Relaxed structures from a DFT study of C on O's site next to C on Si's site in SiO2 (P3221)

They can include metastable forms and reference structures, such as a clean host or a free molecule. Learned potentials proposed many of the starting structures, and made any amorphous part.

A periodic cell (C2O95Si47, charge +2), relaxed in HSE06:
144
Lattice="-12.4556 4.3147 0 -2.4911 -12.9442 0 7.4733 4.3147 10.9336" pbc="T T T"
Si -8.906 -6.421 0.005
Si -6.205 -2.062 0
Si -8.661 2.279 0.04
O -4.584 -10.527 0.653
O -10.365 -6.755 0.697
O -9.826 -1.764 0.747
O -12.212 2.526 0.718
O -7.213 2.558 0.69
O -5.126 -6.788 0.833
O -4.815 -1.738 0.753
O -2.521 -6.16 0.9
C -13.319 -6.521 0.966
O -12.394 -2.454 0.983
O -7.743 -6.232 1.093
O -7.321 -2.571 1.051
O -2.289 -2.482 1.067
O -4.677 1.832 1.14
O -9.71 1.833 1.176
O -1.892 -10.998 1.64
Si -11.463 -6.625 1.844
Si -1.28 -6.552 1.844
Si -8.715 -2.275 1.801
Si -3.695 -2.221 1.804
Si -11.163 2.038 1.848
Si -6.141 2.068 1.809
Si -6.357 -6.586 1.853
Si -3.715 -10.829 1.95
O 0.807 -3.655 2.511
O -9.26 -3.637 2.478
O -4.164 -3.589 2.504
O -6.663 0.708 2.496
O -11.696 -7.985 2.634
O -6.561 -7.983 2.629
O -1.621 -7.958 2.574
O -1.541 0.71 2.594
O -11.239 -5.355 2.781
O -3.595 -9.602 2.931
O -6.025 -5.411 2.898
O -8.494 -1.145 2.929
O -3.485 -1.062 2.913
O -6.025 3.22 2.929
O -1.091 -5.41 2.954
O 1.377 -1.131 2.989
Si -10.23 -4.316 3.563
Si -5.099 -4.301 3.603
Si -0.138 -4.314 3.643
Si -7.574 -0.019 3.617
Si -7.584 -8.651 3.683
Si -2.587 -8.575 3.707
Si -2.561 -0.001 3.673
Si -10.138 4.231 3.765
O -8.538 -7.528 4.327
O -11.152 -3.22 4.29
O -6.061 -3.215 4.305
O -1.071 -3.192 4.322
O -3.489 1.139 4.319
O -3.498 -7.47 4.411
O -8.545 1.038 4.355
O 1.406 1.037 4.467
O -9.334 -5.079 4.656
O -4.15 -4.956 4.732
O -6.606 -0.682 4.731
O -1.706 -9.381 4.766
O 0.783 -5.003 4.771
O -1.638 -0.676 4.795
O -9.172 3.535 4.833
O -4.228 3.599 4.847
Si -8.721 -6.359 5.418
Si 1.236 -6.396 5.435
Si -6.159 -2.064 5.421
Si -3.679 -6.286 5.496
Si -1.144 -2.058 5.461
Si -8.659 2.161 5.504
Si -3.659 2.243 5.488
Si 1.296 2.246 5.537
O -7.304 -5.992 6.113
O -9.762 -1.872 6.097
O 0.305 -1.842 6.123
O -4.733 -1.854 6.151
O -7.21 2.408 6.164
O -2.227 2.55 6.151
O 2.74 2.568 6.165
O -2.287 -6.017 6.257
O -7.236 -2.509 6.545
O 0.193 -6.845 6.577
O -4.799 -6.716 6.575
O -2.199 -2.487 6.606
O -4.695 1.708 6.609
O -7.239 6.105 6.575
O 2.764 -2.608 6.664
O 0.252 1.839 6.689
Si -6.245 -6.473 7.229
Si -8.686 -2.305 7.201
Si -1.206 -6.567 7.326
Si 1.311 -2.282 7.303
Si -3.639 -2.241 7.26
Si -6.121 2.031 7.28
Si -1.207 2.1 7.318
Si 3.796 2.065 7.277
O 3.278 0.694 7.928
O -4.227 5.12 7.947
O -1.725 -7.942 7.984
O -9.129 -3.646 7.963
O -4.061 -3.626 8.006
O 0.774 -3.602 8.049
O -1.731 0.729 7.976
O -6.598 0.676 8.059
O 3.893 -5.442 8.328
O -6.098 -5.293 8.366
O -3.588 -1.1 8.401
O 1.408 -1.089 8.38
O -6.013 3.223 8.35
O 3.951 3.186 8.428
O -1.14 3.253 8.441
O -1.012 -5.474 8.497
Si -5.019 -4.345 9.039
Si -7.66 -0.018 9.005
Si 2.409 -8.652 9.098
Si -2.622 0.004 9.093
Si 2.381 -0.003 9.064
Si -5.095 4.342 9.061
Si -0.16 4.334 9.123
Si -0.096 -4.343 9.181
O -5.969 -2.962 9.598
O 1.486 -7.548 9.826
O 1.493 1.083 9.846
O -6.036 5.392 9.833
O -1.068 5.48 9.823
O 3.977 -3.36 9.942
O -1.078 -3.315 9.944
O -3.575 1.04 9.874
O 3.388 -0.764 10.072
O -1.633 -0.731 10.135
O -4.11 3.627 10.114
O 0.93 -5.01 10.246
O -6.67 -0.923 10.158
O 0.771 3.613 10.223
O 5.888 3.637 10.195
O -4.274 -4.969 10.299
C -6.15 -2.031 10.408
Si 1.371 -6.393 10.932
Si 3.658 -2.091 10.922
Si -3.731 2.279 10.903
Si 6.298 2.254 10.923

A periodic cell (C2O95Si47, charge +1, net moment 1 μB), relaxed in HSE06:
144
Lattice="-12.4556 4.3147 0 -2.4911 -12.9442 0 7.4733 4.3147 10.9336" pbc="T T T"
Si -6.056 -10.683 0.037
Si -8.94 -6.456 0.028
Si -6.217 -2.066 0.004
Si -8.639 2.311 0.025
O -4.556 -10.476 0.67
O -10.395 -6.812 0.678
O -12.212 2.525 0.728
O -7.191 2.573 0.688
O -5.168 -6.798 0.819
O -9.86 -1.79 0.756
O -4.833 -1.743 0.765
C -13.315 -6.581 0.916
O -2.56 -6.185 0.882
O -7.345 -2.575 1.04
O -12.436 -2.475 0.953
O -7.78 -6.262 1.126
O -2.298 -2.466 1.059
O -9.694 1.869 1.156
O -4.659 1.856 1.16
O -1.943 -10.813 1.682
Si -11.565 -6.666 1.773
Si -1.315 -6.562 1.828
Si -8.736 -2.289 1.801
Si -3.694 -2.201 1.809
Si -11.141 2.054 1.844
Si -6.128 2.082 1.815
Si -3.604 -10.766 1.94
Si -6.378 -6.594 1.862
O -9.269 -3.648 2.486
O -4.154 -3.569 2.517
O -11.601 0.653 2.486
O -6.665 0.717 2.488
O -1.669 -7.924 2.613
O -1.54 0.769 2.569
O -11.653 -7.984 2.684
O -6.56 -7.974 2.673
O -11.263 -5.379 2.706
O -6.018 -5.401 2.88
O -1.101 -5.373 2.885
O -8.497 -1.145 2.911
O -3.469 -1.032 2.898
O -6.023 3.221 2.949
O -3.7 -9.567 2.997
O 1.401 -1.142 3.007
Si -10.276 -4.367 3.518
Si -5.096 -4.296 3.598
Si -0.124 -4.314 3.593
Si -7.575 -0.021 3.604
Si -2.527 0.041 3.635
Si -7.58 -8.66 3.717
Si -2.637 -8.581 3.724
Si -10.113 4.232 3.776
O -11.203 -3.268 4.251
O -6.07 -3.219 4.295
O -1.036 -3.173 4.267
O -8.549 1.026 4.35
O -3.487 1.122 4.339
O -8.525 -7.546 4.384
O -3.508 -7.468 4.475
O 1.417 1.013 4.503
O -9.377 -5.112 4.63
O 0.765 -5.04 4.723
O -4.149 -4.947 4.729
O -6.604 -0.688 4.713
O -1.592 -0.654 4.743
O -1.726 -9.393 4.764
O -9.16 3.519 4.856
O -4.237 3.575 4.88
Si 1.211 -6.436 5.386
Si -8.736 -6.349 5.435
Si -6.166 -2.069 5.414
Si -1.119 -2.04 5.406
Si -3.689 -6.265 5.525
Si -8.66 2.137 5.512
Si -3.664 2.216 5.509
Si 1.29 2.245 5.536
O -9.778 -1.926 6.029
O -7.332 -5.944 6.142
O -4.742 -1.867 6.146
O 0.318 -1.847 6.099
O -7.214 2.344 6.191
O -2.24 2.529 6.188
O 2.728 2.588 6.175
O -2.298 -5.989 6.288
O 0.176 -6.855 6.549
O -7.254 -2.51 6.523
O -2.188 -2.476 6.527
O -4.823 -6.663 6.601
O -4.699 1.665 6.627
O -7.25 6.129 6.602
O 2.755 -2.633 6.663
O 0.255 1.845 6.703
Si -8.71 -2.293 7.166
Si -3.613 -2.261 7.221
Si -1.204 -6.566 7.326
Si -6.261 -6.399 7.264
Si 1.306 -2.286 7.293
Si -6.12 1.991 7.313
Si -1.201 2.094 7.339
Si 3.781 2.093 7.292
O -3.976 -3.676 7.934
O 3.273 0.721 7.948
O -1.723 -7.946 7.977
O 3.313 -7.931 7.965
O -1.693 0.722 8.016
O -4.234 5.189 7.988
O 0.76 -3.594 8.05
O -6.579 0.663 8.143
O 3.836 -5.378 8.225
O -5.998 3.238 8.321
O -6.092 -5.206 8.379
O -3.541 -1.12 8.36
O 1.403 -1.076 8.352
O 3.932 3.222 8.436
O -0.981 -5.495 8.509
O -1.139 3.258 8.452
Si -4.971 -4.268 9.028
Si -7.683 -0.067 9.034
Si 2.413 -8.633 9.108
Si -2.61 -0.024 9.099
Si 2.368 -0.001 9.061
Si -5.092 4.346 9.061
Si -0.154 4.339 9.125
Si -0.082 -4.349 9.194
O -5.758 -2.822 9.506
O -1.048 5.489 9.827
O 1.511 -7.541 9.871
O 3.92 -3.372 9.913
O -3.58 1.009 9.866
O 1.477 1.078 9.85
O -6.042 5.36 9.869
O -1.073 -3.332 9.954
O 3.36 -0.775 10.069
O -4.103 3.598 10.09
O -6.851 -1.024 10.176
O -1.642 -0.758 10.158
O 0.776 3.613 10.223
O 5.909 3.619 10.164
O 0.95 -5.003 10.254
O -4.228 -4.95 10.264
C -6.131 -2.044 10.44
Si 3.62 -2.118 10.904
Si -3.755 2.247 10.892
Si 6.304 2.253 10.926

A periodic cell (C2O95Si47), relaxed in HSE06:
144
Lattice="-12.4556 4.3147 0 -2.4911 -12.9442 0 7.4733 4.3147 10.9336" pbc="T T T"
Si -8.983 -6.479 0.048
Si -6.227 -2.097 0.017
Si -8.609 2.329 0.001
Si -6.065 -10.66 0.074
O -4.599 -10.401 0.713
O -10.419 -6.855 0.688
O -9.91 -1.843 0.749
O -12.234 2.506 0.739
O -7.176 2.596 0.695
O -5.214 -6.825 0.787
O -4.87 -1.73 0.802
C -13.348 -6.523 0.859
O -2.617 -6.194 0.896
O -12.496 -2.505 0.903
O -7.382 -2.584 1.032
O -2.331 -2.462 1.021
O -7.812 -6.29 1.142
O -9.686 1.922 1.125
O -4.672 1.872 1.193
O -1.968 -10.503 1.667
Si -11.657 -6.683 1.719
Si -1.348 -6.553 1.812
Si -8.775 -2.312 1.795
Si -3.696 -2.176 1.812
Si -11.125 2.065 1.829
Si -6.139 2.098 1.837
Si -3.568 -10.672 1.933
Si -6.397 -6.608 1.856
O -9.287 -3.664 2.502
O -4.149 -3.531 2.546
O -11.522 0.635 2.456
O -6.696 0.73 2.488
O -1.497 0.83 2.541
O -11.663 -7.982 2.685
O -6.568 -7.968 2.705
O -1.703 -7.849 2.687
O -11.299 -5.399 2.669
O -6.004 -5.395 2.841
O -1.092 -5.312 2.797
O -8.533 -1.141 2.879
O -3.427 -0.989 2.865
O 1.407 -1.159 3.019
O -6.037 3.228 2.983
O -3.771 -9.526 3.053
Si -10.328 -4.401 3.496
Si -0.096 -4.298 3.533
Si -5.099 -4.299 3.592
Si -7.603 -0.034 3.588
Si -2.485 0.095 3.59
Si -7.584 -8.658 3.751
Si -2.667 -8.575 3.754
Si -10.097 4.222 3.775
O -11.27 -3.296 4.208
O -0.985 -3.117 4.164
O -6.097 -3.253 4.301
O -3.478 1.138 4.312
O -8.512 -7.537 4.427
O -8.575 0.999 4.356
O 1.428 0.983 4.53
O -3.533 -7.496 4.564
O -9.432 -5.127 4.631
O 0.729 -5.058 4.688
O -4.146 -4.96 4.708
O -6.623 -0.718 4.674
O -1.557 -0.609 4.702
O -1.728 -9.41 4.754
O -9.131 3.5 4.847
O -4.258 3.562 4.917
Si 1.178 -6.461 5.339
Si -1.11 -2.017 5.33
Si -6.188 -2.085 5.405
Si -8.752 -6.329 5.458
Si -8.671 2.11 5.521
Si -3.684 2.187 5.516
Si 1.289 2.237 5.532
Si -3.708 -6.252 5.557
O -9.793 -1.984 5.935
O -4.762 -1.868 6.119
O 0.299 -1.844 6.077
O -7.362 -5.89 6.177
O -7.238 2.254 6.237
O -2.267 2.488 6.212
O 2.721 2.591 6.182
O -2.307 -5.973 6.299
O -2.208 -2.505 6.39
O 0.165 -6.851 6.53
O -7.28 -2.504 6.515
O -4.85 -6.602 6.635
O 2.715 -2.633 6.649
O -4.722 1.599 6.614
O -7.258 6.139 6.628
O 0.253 1.851 6.704
Si -8.745 -2.235 7.125
Si -3.599 -2.291 7.152
Si -1.208 -6.562 7.321
Si -6.282 -6.318 7.31
Si 1.276 -2.278 7.278
Si -1.201 2.088 7.346
Si 3.772 2.121 7.309
Si -6.123 1.922 7.353
O -3.925 -3.733 7.817
O -1.715 -7.948 7.97
O 3.283 -7.832 7.996
O 3.752 -5.214 8.031
O 3.268 0.759 7.988
O -4.247 5.257 8.026
O 0.729 -3.572 8.056
O -1.636 0.725 8.067
O -3.451 -1.135 8.263
O 1.374 -1.044 8.309
O -6.544 0.633 8.254
O -5.968 3.235 8.278
O -6.094 -5.117 8.401
O -1.151 3.279 8.43
O 3.924 3.278 8.422
O -0.979 -5.501 8.507
Si -4.909 -4.189 9.005
Si 2.415 -8.594 9.119
Si -7.69 -0.185 9.056
Si -2.602 -0.049 9.088
Si 2.372 -0.031 9.06
Si -5.091 4.344 9.05
Si -0.139 4.324 9.115
Si -0.101 -4.344 9.198
O -5.381 -2.705 9.522
O -3.605 0.982 9.822
O 1.511 -7.547 9.937
O 1.502 1.005 9.924
O -6.058 5.321 9.885
O -1.008 5.451 9.863
O 3.935 -3.482 9.973
O -1.096 -3.333 9.953
O -7.143 -1.425 9.978
O 3.367 -0.883 9.993
O -4.104 3.574 10.065
O 5.924 3.599 10.121
O -4.141 -4.972 10.175
O -1.675 -0.771 10.19
O 0.797 3.553 10.174
O 0.922 -5.002 10.259
C -6.099 -2.104 10.46
Si 3.601 -2.197 10.886
Si -3.794 2.207 10.861
Si 6.297 2.244 10.911

A periodic cell (C2O95Si47, charge +2), relaxed in DD-r2SCAN (41.7% exact exchange):
144
Lattice="-12.2604 4.2471 0 -2.4521 -12.7414 0 7.3562 4.2471 10.7833" pbc="T T T"
Si -6.089 -2.013 0.007
Si -1.148 -2.008 0.003
Si -8.52 2.259 0.051
O -4.485 -10.358 0.622
O -10.185 -6.641 0.704
O -9.593 -1.738 0.692
O -4.676 -1.723 0.699
O -11.975 2.486 0.681
O -7.067 2.517 0.665
O -2.38 -6.045 0.82
O -4.96 -6.675 0.901
C -13.115 -6.441 0.956
O -7.571 -6.144 1.045
O -7.137 -2.543 1.099
O -2.195 -2.458 1.117
O -12.108 -2.442 1.052
O -4.571 1.785 1.148
O -9.521 1.789 1.202
O -1.878 -10.866 1.614
Si -11.279 -6.557 1.834
Si -6.234 -6.516 1.849
Si -1.226 -6.483 1.83
Si -8.552 -2.269 1.787
Si -3.623 -2.227 1.792
Si -10.98 1.975 1.833
Si -6.035 1.998 1.79
Si -3.656 -10.702 1.921
O -9.139 -3.625 2.41
O -4.129 -3.598 2.429
O 0.762 -3.646 2.45
O -6.575 0.638 2.429
O -1.642 -7.89 2.485
O -1.559 0.634 2.515
O -11.523 -7.924 2.577
O -6.473 -7.925 2.564
O -11.089 -5.318 2.794
O -3.565 -9.526 2.949
O -5.962 -5.384 2.94
O -8.385 -1.175 2.942
O -3.471 -1.109 2.936
O -5.949 3.105 2.939
O -1.09 -5.39 2.981
O 1.331 -1.165 2.997
Si -10.092 -4.253 3.523
Si -7.487 -8.534 3.641
Si -0.158 -4.258 3.612
Si -5.043 -4.242 3.571
Si -7.477 -0.026 3.579
Si -2.552 -0.018 3.632
Si -2.582 -8.451 3.654
Si -10.004 4.154 3.729
O -8.426 -7.38 4.222
O -11.001 -3.136 4.204
O -5.977 -3.121 4.221
O -3.454 1.149 4.238
O -3.476 -7.315 4.301
O -1.076 -3.119 4.25
O -8.427 1.064 4.267
O 1.364 1.064 4.366
O -9.199 -4.962 4.638
O -1.692 -9.179 4.746
O -4.098 -4.834 4.722
O -6.524 -0.633 4.72
O 0.764 -4.889 4.756
O -1.629 -0.638 4.77
O -9.053 3.515 4.827
O -4.183 3.576 4.833
Si -8.567 -6.249 5.343
Si 1.239 -6.282 5.371
Si -3.603 -6.176 5.423
Si -6.039 -2.01 5.362
Si -1.106 -2.011 5.4
Si -8.5 2.146 5.44
Si -3.581 2.226 5.42
Si 1.295 2.239 5.461
O -7.14 -5.919 5.999
O -9.55 -1.86 5.976
O -4.601 -1.816 6.043
O 0.355 -1.814 6.01
O -2.136 2.519 6.031
O 2.75 2.532 6.042
O -2.192 -5.947 6.132
O -7.042 2.379 6.051
O 0.251 -6.75 6.538
O -4.672 -6.625 6.528
O -7.063 -2.481 6.508
O -7.078 5.994 6.516
O 2.778 -2.58 6.618
O -2.109 -2.45 6.571
O -4.563 1.679 6.566
O 0.301 1.811 6.633
Si -6.128 -6.408 7.137
Si -8.528 -2.307 7.108
Si -1.166 -6.499 7.234
Si 1.312 -2.281 7.206
Si -3.56 -2.23 7.177
Si -6.003 1.973 7.189
Si -1.167 2.046 7.215
Si 3.753 2.005 7.176
O -8.995 -3.649 7.823
O 3.194 0.64 7.773
O -1.722 0.674 7.812
O -4.169 4.983 7.816
O -1.713 -7.865 7.854
O -4.019 -3.612 7.872
O 0.751 -3.608 7.89
O -6.513 0.612 7.901
O 3.804 -5.406 8.252
O -6.025 -5.258 8.288
O -3.547 -1.125 8.34
O 1.37 -1.13 8.315
O -5.934 3.12 8.294
O -1.023 -5.431 8.418
O 3.871 3.088 8.351
O -1.14 3.155 8.367
Si -4.968 -4.284 8.928
Si -7.564 -0.029 8.876
Si 2.314 -0.002 8.938
Si 2.346 -8.522 8.979
Si -0.119 -4.277 9.049
Si -2.6 0.017 8.963
Si -5.042 4.273 8.953
Si -0.182 4.262 9.011
O -5.903 -2.904 9.446
O 1.441 -7.382 9.642
O -1.085 -3.208 9.743
O -3.54 1.086 9.685
O 1.431 1.109 9.663
O -5.973 5.361 9.656
O -1.076 5.428 9.661
O 3.898 -3.262 9.762
O -6.58 -0.887 10.038
O -1.619 -0.65 10.037
O 3.314 -0.691 9.981
O 0.885 -4.888 10.148
O -4.085 3.625 10.056
O 0.733 3.595 10.14
O 5.759 3.624 10.116
O -4.23 -4.858 10.202
C -6.069 -1.991 10.264
Si 1.357 -6.272 10.781
Si -1.399 -2.041 10.781
Si 3.639 -2.024 10.776
Si -3.644 2.268 10.769

A periodic cell (C2O95Si47, charge +1, net moment 1 μB), relaxed in DD-r2SCAN (41.7% exact exchange):
144
Lattice="-12.2604 4.2471 0 -2.4521 -12.7414 0 7.3562 4.2471 10.7833" pbc="T T T"
Si -5.961 -10.499 0.032
Si -8.783 -6.321 0.017
Si -6.094 -2.02 0.012
Si -1.14 -2.005 0.009
Si -8.497 2.282 0.039
O -4.466 -10.315 0.638
O -10.205 -6.693 0.689
O -9.614 -1.76 0.696
O -4.683 -1.73 0.708
O -11.969 2.484 0.687
O -7.046 2.526 0.665
O -2.399 -6.069 0.789
O -4.983 -6.684 0.899
C -13.096 -6.507 0.909
O -12.135 -2.46 1.037
O -7.595 -6.176 1.067
O -7.15 -2.548 1.095
O -2.195 -2.443 1.12
O -9.503 1.813 1.186
O -4.558 1.797 1.165
O -1.926 -10.709 1.663
Si -11.376 -6.593 1.763
Si -1.254 -6.494 1.816
Si -8.566 -2.284 1.788
Si -3.618 -2.213 1.8
Si -10.957 1.989 1.83
Si -6.022 2.006 1.796
Si -3.556 -10.65 1.914
Si -6.247 -6.527 1.86
O -9.144 -3.636 2.416
O -4.118 -3.588 2.437
O -11.458 0.597 2.43
O -6.576 0.642 2.425
O -1.693 -7.86 2.518
O -1.571 0.687 2.494
O -11.468 -7.924 2.629
O -6.47 -7.922 2.604
O -11.11 -5.341 2.728
O -5.959 -5.377 2.931
O -1.102 -5.357 2.923
O -8.385 -1.177 2.93
O -3.46 -1.091 2.932
O -3.669 -9.497 3.003
O 1.36 -1.174 3.011
O -5.945 3.102 2.958
Si -10.134 -4.3 3.482
Si -0.147 -4.257 3.569
Si -5.039 -4.24 3.567
Si -7.477 -0.03 3.57
Si -2.528 0.017 3.602
Si -7.483 -8.545 3.674
Si -2.634 -8.462 3.666
Si -9.973 4.155 3.738
O -11.044 -3.177 4.167
O -5.981 -3.121 4.209
O -1.048 -3.102 4.202
O -8.415 -7.397 4.271
O -8.431 1.051 4.264
O -3.464 1.129 4.262
O -3.492 -7.314 4.353
O 1.379 1.038 4.401
O -9.239 -4.99 4.616
O -1.716 -9.194 4.742
O 0.747 -4.921 4.717
O -4.098 -4.825 4.723
O -6.523 -0.638 4.71
O -1.592 -0.617 4.729
O -9.041 3.498 4.851
O -4.193 3.554 4.867
Si 1.217 -6.319 5.327
Si -8.582 -6.241 5.358
Si -3.614 -6.16 5.449
Si -6.044 -2.016 5.357
Si -1.084 -1.995 5.353
Si -8.499 2.122 5.45
Si -3.586 2.2 5.443
Si 1.289 2.237 5.459
O -9.565 -1.907 5.916
O -7.165 -5.877 6.025
O -4.61 -1.83 6.043
O 0.369 -1.823 5.989
O -7.042 2.318 6.074
O -2.146 2.499 6.062
O 2.738 2.554 6.054
O -2.202 -5.928 6.157
O 0.239 -6.762 6.513
O -7.082 -2.489 6.484
O -2.097 -2.443 6.507
O -7.09 6.015 6.54
O -4.693 -6.582 6.553
O 2.772 -2.605 6.62
O -4.564 1.644 6.591
O 0.306 1.815 6.646
Si -8.551 -2.304 7.075
Si -3.536 -2.249 7.147
Si -1.164 -6.502 7.234
Si -6.144 -6.345 7.168
Si 1.309 -2.289 7.198
Si -6.002 1.935 7.222
Si -1.16 2.039 7.234
Si 3.737 2.029 7.189
O -1.708 -7.873 7.85
O -3.943 -3.656 7.818
O -9.013 -3.635 7.818
O -1.687 0.666 7.846
O 3.186 0.66 7.785
O 0.742 -3.609 7.889
O -4.177 5.042 7.851
O -6.496 0.596 7.977
O 3.752 -5.365 8.167
O -6.02 -5.182 8.299
O -3.503 -1.145 8.308
O 1.361 -1.124 8.292
O -5.926 3.133 8.275
O -0.997 -5.452 8.429
O 3.852 3.112 8.365
O -1.137 3.157 8.379
Si -4.925 -4.219 8.92
Si -7.584 -0.079 8.907
Si 2.303 -0.005 8.934
Si 2.346 -8.506 8.988
Si -2.587 -0.008 8.972
Si -5.042 4.276 8.957
Si -0.173 4.262 9.014
Si -0.109 -4.285 9.06
O -5.726 -2.785 9.359
O 1.459 -7.371 9.675
O 3.845 -3.28 9.738
O -1.08 -3.218 9.743
O -3.541 1.06 9.681
O 1.42 1.1 9.67
O -5.98 5.337 9.688
O -1.055 5.431 9.666
O 3.291 -0.709 9.974
O -4.08 3.599 10.04
O -6.73 -0.975 10.063
O -1.624 -0.672 10.062
O 0.742 3.59 10.139
O 5.774 3.613 10.096
O 0.895 -4.881 10.162
O -4.188 -4.847 10.172
C -6.047 -2.008 10.295
Si 3.612 -2.053 10.759
Si -3.66 2.24 10.763

A periodic cell (C2O95Si47), relaxed in DD-r2SCAN (41.7% exact exchange):
144
Lattice="-12.2604 4.2471 0 -2.4521 -12.7414 0 7.3562 4.2471 10.7833" pbc="T T T"
Si -8.819 -6.342 0.034
Si -6.095 -2.034 0.027
Si -1.135 -2.008 0.002
Si -8.465 2.303 0.018
Si -5.973 -10.47 0.075
O -4.511 -10.238 0.692
O -10.228 -6.738 0.683
O -9.636 -1.794 0.688
O -4.695 -1.72 0.729
O -11.972 2.473 0.696
O -7.024 2.544 0.672
O -2.433 -6.078 0.773
O -5.015 -6.703 0.885
C -13.139 -6.464 0.859
O -12.168 -2.473 0.99
O -7.624 -6.213 1.087
O -7.165 -2.553 1.1
O -2.203 -2.444 1.101
O -4.567 1.808 1.203
O -9.482 1.852 1.163
O -1.938 -10.403 1.684
Si -11.463 -6.625 1.698
Si -1.275 -6.481 1.79
Si -8.589 -2.304 1.786
Si -3.609 -2.193 1.803
Si -10.929 1.999 1.818
Si -6.031 2.019 1.822
Si -3.525 -10.554 1.919
Si -6.262 -6.543 1.864
O -9.164 -3.652 2.42
O -11.38 0.581 2.4
O -6.602 0.653 2.431
O -4.117 -3.557 2.455
O -1.523 0.748 2.474
O -11.458 -7.937 2.621
O -6.471 -7.922 2.644
O -1.725 -7.79 2.57
O -11.145 -5.373 2.679
O -1.096 -5.299 2.843
O -5.95 -5.374 2.91
O -8.406 -1.182 2.914
O -3.414 -1.054 2.907
O 1.382 -1.192 3.025
O -5.955 3.106 2.995
O -3.735 -9.452 3.064
Si -10.185 -4.343 3.447
Si -0.114 -4.246 3.512
Si -5.041 -4.239 3.565
Si -7.496 -0.044 3.567
Si -2.48 0.063 3.565
Si -7.481 -8.55 3.714
Si -2.654 -8.449 3.691
Si -9.939 4.142 3.736
O -11.116 -3.22 4.117
O -0.99 -3.056 4.111
O -6.002 -3.142 4.214
O -8.393 -7.398 4.326
O -8.451 1.021 4.28
O -3.446 1.135 4.25
O -3.504 -7.321 4.426
O 1.411 1.016 4.42
O -9.288 -5.012 4.6
O -1.708 -9.202 4.73
O 0.73 -4.948 4.676
O -4.089 -4.82 4.709
O -6.528 -0.658 4.689
O -1.544 -0.581 4.69
O -8.994 3.481 4.845
O -4.206 3.529 4.908
Si 1.193 -6.357 5.269
Si -1.057 -1.976 5.284
Si -8.588 -6.217 5.38
Si -6.052 -2.028 5.358
Si 1.305 2.237 5.447
Si -3.621 -6.136 5.48
Si -8.494 2.096 5.466
Si -3.592 2.167 5.461
O -9.567 -1.996 5.799
O -4.613 -1.842 6.022
O 0.378 -1.823 5.959
O -7.184 -5.809 6.054
O -7.045 2.222 6.122
O -2.157 2.463 6.09
O 2.747 2.57 6.054
O -2.2 -5.909 6.17
O -2.089 -2.469 6.391
O 0.24 -6.76 6.492
O -7.095 -2.48 6.485
O -4.71 -6.518 6.583
O 2.754 -2.593 6.623
O -4.568 1.574 6.593
O 0.324 1.827 6.641
O -7.086 6.042 6.573
Si -8.582 -2.252 7.024
Si -3.502 -2.277 7.09
Si -1.154 -6.497 7.229
Si -6.153 -6.251 7.208
Si 1.292 -2.278 7.187
Si -1.137 2.036 7.242
Si 3.736 2.065 7.205
Si -5.991 1.865 7.272
O -3.864 -3.708 7.725
O -1.685 -7.873 7.845
O 3.186 0.7 7.813
O 3.232 -7.788 7.852
O 3.651 -5.19 7.945
O 0.724 -3.588 7.894
O -1.604 0.664 7.893
O -4.181 5.124 7.882
O -6.45 0.565 8.108
O -3.399 -1.152 8.219
O -5.884 3.136 8.239
O -6.005 -5.08 8.316
O 1.331 -1.088 8.253
O -0.98 -5.458 8.429
O -1.125 3.173 8.366
O 3.848 3.17 8.359
Si -4.852 -4.129 8.905
Si -7.607 -0.188 8.927
Si 2.301 -0.016 8.928
Si -5.029 4.285 8.946
Si 2.351 -8.463 9.004
Si -2.558 -0.024 8.965
Si -0.149 4.259 9.009
Si -0.119 -4.275 9.064
O -5.355 -2.651 9.362
O -3.536 1.05 9.638
O 1.46 -7.36 9.733
O -1.098 -3.209 9.731
O 1.432 1.067 9.711
O -5.987 5.311 9.704
O -1.018 5.416 9.681
O 3.833 -3.367 9.77
O -7.064 -1.364 9.905
O 3.282 -0.783 9.923
O -4.061 3.59 10.013
O -4.109 -4.854 10.11
O -1.642 -0.677 10.102
O 0.761 3.566 10.124
O 5.784 3.601 10.073
O 0.865 -4.868 10.182
C -6.031 -2.07 10.329
Si 3.591 -2.116 10.738
Si -3.674 2.217 10.732
